{"formula": "Mg2CoV2O8", "sg": "Cmce", "xc": "PBE+U", "net magnetic moment μ [μB/atom]": 0.23}
{"formula": "KTiPCl", "sg": "R3m, #160", "xc": "PBE", "net magnetic moment μ [μB/atom]": 0.25}
{"formula": "PbBiFeTiO₆", "sg": "Imm2, #44", "case": "(001) biaxial strain, ε∥ = +3%, ε⊥ = 0", "xc": "r2SCAN", "net magnetic moment μ [μB/atom]": 0.50}
{"formula": "MnSb₂F₁₂", "case": "nanosheet, uniaxially strained in-plane by -0.75%, normal to a shortest lattice vector", "xc": "PBEsol", "net magnetic moment μ [μB/atom]": 0.33}
{"formula": "LuPrSn₆", "sg": "P4/mmm, #123", "case": "(001)-plane biaxial strain: -0.8%", "xc": "PBE", "net magnetic moment μ [μB/atom]": 0.30}
{"formula": "Y₃Ni₁₃B₂", "sg": "P6/mmm, #191", "case": "P = 1.5 GPa", "xc": "LDA", "net magnetic moment μ [μB/atom]": 0.00, "observed": "Y3Ni13B2 (phase not stated) at ambient pressure: saturation moment per atom 0.0139 μB (5 K, in 5 T, weak ferromagnetism)"}
{"formula": "Nd2Au2GaBi", "sg": "P-6m2", "xc": "PBEsol", "net magnetic moment μ [μB/atom]": 1.21}
{"formula": "MoTa₂VO₈", "sg": "Cm, #8", "case": "(001)-plane biaxial strain: +1%", "xc": "PBE", "net magnetic moment μ [μB/atom]": 0.25}